First-principles data

The band of the antisymmetric deformation of CH3 bonded to Si (6 modes per cell) at the reacting site before the step O-SiMe3* + WF6 → O-WF5* + SiMe3F (earlier: SiMe3(NMe2) binds at O-H and loses NMe2 as HNMe2) on (101)-oriented alpha-cristobalite SiO2 with 4.9 Q3 Si-OH surface sites per nm² (computational cell 1.6 nm² in area) was studied in GGA-PBEsol (remark: not checked against measurements), where its infrared intensity (per cell, field normal to the surface) equals 12 km/mol.